Simulation summary

With HSE06 on r2SCAN geometries, we obtain for an O atom (bonded to 1 Ga and 2 Zn; to 2 Ga and 2 Zn without the defect; 3.41 Å from the defect) at an O vacancy holding two H (charge +2; as one H on metal and a hydroxyl; the missing O was bonded to 1 In, 1 Ga and 2 Zn; nearest metals Ga at 1.8 Å, In at 2.1 Å, Zn at 2.4 Å, Zn at 2.5 Å and In at 3.5 Å) in amorphous InGaZnO4 (cooled at 270 K/ps) (remark: such values missed their lab check; a learned potential made the glass) a ¹⁷O quadrupolar coupling constant C_Q of -4.49 MHz.